When the reaction La-O-H* + HfCl4 → La-O-HfCl3* + HCl (next cycle's ligand exchange; following O-H* + LaCp3 → O-La(C5H5)2* + CpH and then O-La(C5H5)2* + H2O → O-La(C5H5)(OH)* + CpH and then O-La(C5H5)(OH)* + H2O → O-La(OH)2* + CpH; the grafted La is bonded to two O and two OH of the surface) on α-cristobalite SiO₂(101) with single silanols (one OH per surface Si) at 4.9 per nm² (surface supercell of 1.63 nm²) is calculated with r2SCAN+rVV10 (remark: other bonds change too; the reference surface relaxed to a lower form), the length of the newly formed Hf-O bond in the product is 1.82 Å.
When the reaction HfCp(OMe)3 → Hf(C5H5)(OMe)2* + OMe* (with one of the surface's OH pulled off it and onto the Hf; HfCp(OMe)3 = (cyclopentadienyl)trimethoxohafnium) on hydroxylated m-ZrO₂(-111), bridging OH coverage 4.5 nm⁻² (supercell area of 1.33 nm²) is calculated with r2SCAN+rVV10 (remark: the product is barely a minimum), the Hf–O bond length of the newly formed bond in the product is 2.08 Å and the O–Zr bond length of the newly formed bond in the product is 2.01 Å.